Computed values

When Ti3SiO8 (Immm) is calculated with LDA (remark: doubtful: it includes the strain energy of another functional's geometry), the energy of mixing from TiO2 and SiO2 in the P42/mnm structure is 39.60 meV/atom.